DFT results

Calculations on hexagonal Ag3Ta (P-6m2, hexagonal) with HSE06 yield a bulk modulus B_0 of 117 GPa.
Calculations on Sr2CaZr3O9 (Pm) with MACE-MPA-0 (machine-learned potential) yield a bulk modulus B_0 of 147 GPa.